Q: What does ωB97X-D3(BJ) give for the gas-phase oxygen transfer Ru(PhEt) + N2O → RuO(PhEt) + N2 (PhEt: ethylbenzene)?
A: The N–O interatomic distance for the bond undergoing reaction in the second reactant is 1.18 angstrom, the MBO of the reacting N–O bond in reactant 2 is 1.74 and the Hirshfeld partial charge on N at the reaction site of the second reactant is 0.22 e.

Task: estimate the ωB97X-D3(BJ) result for the product complex of the gas-phase oxygen transfer Ir(acac)(CO)2 + N2O → IrO(acac)(CO)2 + N2 (singlet; acac: acetylacetonate) (remark: spin-contaminated).
Answer: N–O distance (bond broken in the reaction) 3.11 angstrom, Mayer bond order of the reaction's scissile N–O bond 0.00, Ir–O separation for the bond created by the reaction 1.94 angstrom and Mayer bond index of the Ir-O bond that the reaction creates 1.14

Task: estimate the ωB97X-D3(BJ) result for gaseous NO2 (name: nitrogen dioxide).
Answer: r(N-O) (center to ligand) 1.185 angstrom and oxygen–nitrogen–oxygen angle 134 degrees

Q: What does ωB97X-D3(BJ) give for the transition state of the gas-phase oxygen transfer Co(CO)3 + N2O → CoO(CO)3 + N2 (quartet path)?
A: The bond-breaking N···O distance is 1.24 angstrom, the N-O Mayer bond order (breaking bond) is 1.48, the length of the forming Co–O bond is 3.20 angstrom and the BO_Mayer(Co–O) of the forming bond is 0.07.

Q: What does ωB97X-D3(BJ) give for the product complex of the gas-phase oxygen transfer Ir(EtCp) + N2O → IrO(EtCp) + N2 (triplet)?
A: The N–O distance (bond broken in the reaction) is 3.59 angstrom, the Mayer bond order of the reaction's scissile N–O bond is 0.02, the Ir–O separation for the bond created by the reaction is 1.82 angstrom and the Mayer bond index of the Ir-O bond that the reaction creates is 1.43.